Crystal; Space group; System; Functional; Remark; Result
orthorhombic Rb2Cd5As4; Cmcm, #63; (101) slab; r2SCAN+rVV10; perhaps lowered by a distortion; surface formation energy 0.6 J m⁻²
orthorhombic ZrNi5B2; Immm, #71; -; r2SCAN with the coupling to phonons; -; Sommerfeld constant from r2SCAN with any spin-orbit coupling correction included 8.42 mJ/(mol K²)